Calculated properties

## NiPt₅Fe₂ (I4/mmm), -2.4% biaxial strain in the (001) plane
DFT-PBEsol results
lowest ω_opt(Γ) (< 0 if imaginary): 63.78 cm⁻¹